formula, space group, system, theory, remark, result
NaZnZr2F11, C2/m, holes, HSE06 with spin–orbit coupling, -, thermopower at 900 K for a doping level of 1e+18 cm⁻³ 803 μV K⁻¹; thermopower at 900 K for a doping level of 1e+19 cm⁻³ 604 μV K⁻¹; thermopower at 900 K for a doping level of 1e+20 cm⁻³ 406 μV K⁻¹; thermopower at 900 K for a doping level of 1e+21 cm⁻³ 208 μV K⁻¹
Y2SiO4S, Pbcm, -, r2SCAN, -, average self-force constant of Y 189 N/m; average self-force constant of Si 746 N/m; average self-force constant of O 284 N/m; average self-force constant of S 110 N/m
scandium titanium oxide (Sc2Ti2O7), C2/m, "Ti 2p XPS peak, reference: titanium, in space group 194", r2SCAN, -, binding energy with respect to the top of the valence band 454.61 eV; core-level binding energy shift 0.81 eV; core-level binding energy shift due to initial-state effects -1.42 eV; final-state contribution to the core-level shift 2.23 eV
Cu2B2SeS3, C2, -, r2SCAN, -, specific heat cv at 298 K 0.493 kJ/(kg K)
Cu3NbTe3Se, R3m, -, r²SCAN with spin–orbit coupling, "The undoped crystal's own electrons and holes change the coefficient by 10 μV/K or more up to 10¹⁸ per cm³ at 900 K, and the second set's often at heavier doping and lower temperature too. Those values hang on the gap, and on giving electrons and holes the same relaxation time. r2SCAN usually makes a gap too narrow. HSE06 gives these bands a gap of 1.40 eV", σ/τ at zero doping and T = 600 K 0.00043 ×10¹⁸ per Ω m s; σ/τ at zero doping and T = 900 K 0.019 ×10¹⁸ per Ω m s
Ti-Mn-Pt compound Ti2MnPt, P4/mmm, -, r2SCAN, -, ωp 4.7 eV; RMS Fermi speed 0.43 ×10⁶ m/s; logarithmic average phonon frequency ω_log 14 meV; coupling-weighted RMS phonon energy 20 meV; EPC constant λ × second moment of the phonon energy ⟨ω²⟩ 210 meV²; λ-weighted median phonon energy 11 meV
tin oxide (Sn2O3), R-3, conduction electrons, HSE06 with spin–orbit coupling, -, thermopower at 600 K for a doping level of 1e+18 cm⁻³ -760 μV K⁻¹; thermopower at 600 K for a doping level of 1e+19 cm⁻³ -561 μV K⁻¹; thermopower at 600 K for a doping level of 1e+20 cm⁻³ -363 μV K⁻¹; thermopower at 600 K for a doping level of 1e+21 cm⁻³ -167 μV K⁻¹
Mg-Zr-Pt-Bi compound MgZrPt2Bi2, I-42d, at 600 K, r2SCAN, "metallic, and in good metals electrons carry most of the heat; the lattice part leaves out scattering by electrons, so may be too high", a-axis lattice thermal conductivity of a single 100 nm grain 1.7 W/(m K); phonon thermal conductivity in the b direction inside one 100 nm grain 1.7 W/(m K); intragranular κ_lat along the c axis (grain size 100 nm) 1.5 W/(m K)
silver cadmium gallium sulfide (AgCd2GaS4), I-42m, -, r2SCAN, signs depend on the cell's orientation, piezoelectric strain tensor component d14 -12.8 pC/N; piezoelectric strain tensor component d36 -7.3 pC/N
MgZnSe2, Pna21, -, r²SCAN+rVV10, -, F_vib(50 K) 31 meV/atom; F_vib(100 K) 27 meV/atom; F_vib(200 K) 7 meV/atom; F_vib(298 K) -23 meV/atom; F_vib(600 K) -160 meV/atom; F_vib(1000 K) -400 meV/atom
hafnium zirconium platinum antimonide (HfZr2Pt4Sb4), I-42m, -, r²SCAN with spin–orbit coupling, "The undoped crystal's own electrons and holes change the coefficient by 10 μV/K or more up to 10¹⁸ per cm³ at 900 K, and the second set's often at heavier doping and lower temperature too. Those values hang on the gap, and on giving electrons and holes the same relaxation time. HSE06 gives these bands a gap of 1.15 eV", undoped Seebeck coefficient at 600 K in the density-of-states scattering model -662 μV K⁻¹; undoped Seebeck coefficient at 900 K in the density-of-states scattering model -430 μV K⁻¹
ThV2O7·2H2O, P-1, -, HSE06, -, high-frequency dielectric constant 3.44; refraction index 1.86; optical birefringence 0.087; R (below Eg) 0.090; electronic polarisability 20.3 Å³ per formula unit
zirconium nitride (Zr3N4), Pnma, -, r2SCAN, -, wavenumber of the most intense Raman band 61 1/cm; % of total integrated Raman intensity in the dominant peak 18; scattering efficiency per unit path length and solid angle of the strongest Raman peak 1500 ×10⁻⁹ per cm per sr; Raman scattering efficiency integrated over the whole spectrum 8700 ×10⁻⁹ per cm per sr; isotropic average of the electronic dielectric tensor 9.64
W-Mo compound W3Mo, P4/mmm, -, r2SCAN, -, ωp 7.5 eV; RMS Fermi speed 0.90 ×10⁶ m/s; logarithmic average phonon frequency ω_log 20 meV; coupling-weighted RMS phonon energy 22 meV; EPC constant λ × second moment of the phonon energy ⟨ω²⟩ 140 meV²; λ-weighted median phonon energy 21 meV
lead sulfide (PbS2), I4/mcm, -, HSE06 with spin–orbit coupling, -, intrinsic carrier concentration ni at T = 300 K 3e+16 per cm³; intrinsic carrier concentration ni at T = 600 K 9.9e+17 per cm³; intrinsic carrier concentration ni at T = 900 K 4.2e+18 per cm³
tin vanadium oxide (SnVO4), I4_1md, at 300 K, r²SCAN+U, -, third-order anharmonic force in classically sampled thermal configurations as a percent of the harmonic force 13; 100 × τ_4ph⁻¹/τ_total⁻¹ for heat-carrying modes 13; wave-like tunneling share of κL in percent 15